Simulation summary

At the GGA-PBEsol level, HfAlC (space group Pmma) shows a calculated density of 8.90 g/cc and a density of states at the Fermi level of 0.29 per eV per atom.
At the r2SCAN+rVV10 level, tetragonal CoLa₂Sb₃ (space group P4mm) shows a formation energy from the elements of -0.9 eV per atom.
At the r2SCAN+U level, orthorhombic InNiO₃ (space group Pnma) shows a calculated density of 7.24 g/cc, an energy above the convex hull of competing phases of 68 meV atom⁻¹ and a density of states at the Fermi level of 0.14 per eV per atom.
According to r²SCAN, tetragonal CuGaN₄PSc (space group I4̄) has a net spin moment of 0.0 μB/atom.
At the r²SCAN level, monoclinic Fe₆La₄O₁₅ (space group Cm) shows a volume per atom of 14 A^3/atom.
According to r2SCAN+rVV10, triclinic SbTe₃ (space group P1) has a net spin moment of 0.0 μB/atom.
According to r2SCAN+rVV10, rhombohedral CN₃P (space group R3̄c) has a volume per atom of 7 A^3/atom.
At the r²SCAN level, rhombohedral Al₃SbTe₃ (space group R3m) shows a shear elastic modulus of 24 GPa and a Young's modulus of 61 GPa.
At the r²SCAN level, hexagonal CuFeO₅Sc₂ (space group P6̄m2) shows a shear elastic modulus of 55 GPa and a Young's modulus of 149 GPa.
According to r²SCAN, monoclinic LiSm₂Te₅Y (space group P2/c) (remark: 4f levels left out) has a calculated band gap of 0.9 eV.
According to r²SCAN, cubic GeMnNi₆ (space group Fm3̄m) has a calculated band gap of 0.0 eV.
According to HSE, monoclinic ordered CdTe₀.₂₅Se₀.₇₅ (space group Cm) has a calculated minimum vertical gap between the valence and conduction bands of 1.26 eV and a calculated Eg (with SOC) of 1.09 eV.